Calculated properties

When InIrLi$_2$ (space group No. 216) is calculated with r2SCAN, the electron-phonon mass enhancement parameter λ is 0.269 and the electron mean free path at room temperature is 15.92 nm.
We ran r2SCAN on Pt$_5$Ag (space group No. 123) (with the lattice vectors of AgAl$_5$) and found that its ρλ along the c-axis is 17.19 10⁻¹⁶ Ω m².
When LiNbO3-type ZnGeO3 (space group R3c) is calculated with PBEsol, the mean atomic volume is 9.6 Å³/atom.
When hexagonal vanadium diboride (-1.5% [0001] uniaxial strain) is calculated with r2SCAN, the lowest zone-center optical phonon frequency (negative if imaginary) is 491.6 1/cm.
When Ag$_3$Cs$_3$P$_2$ (space group No. 166) is calculated with PET-OMAD-S (machine-learned potential), the B$_0$ is 22 GPa.
We ran r2SCAN on HgCd$_4$SeTe$_4$ (space group No. 82) and found that its mean atomic volume is 33.9 Å³/atom.
When Co$_4$P$_4$SeS$_3$ (space group No. 146) is calculated with HLE16, the theoretical band-gap energy is 0.67 eV.
When TiSb$_2$ (titanium diantimonide) (space group No. 129) is calculated with r2SCAN, the ρλ along the c-axis is 111.4 10⁻¹⁶ Ω m².
When AlGaInAs$_3$ (space group No. 20) is calculated with r2SCAN, the ΔH$_f$ is -0.48 eV per atom.
We ran PBEsol on LaKSTe (space group No. 160) and found that its mean atomic volume is 32.6 Å³/atom.
We ran SevenNet-l3i5 (machine-learned potential) on PdAgSrSi$_2$ (space group No. 119) and found that its mean atomic volume is 19.5 Å³/atom.
We ran r2SCAN on RbKS6 (space group C2/m) and found that its lowest zone-center optical phonon frequency (negative if imaginary) is -65.14 1/cm.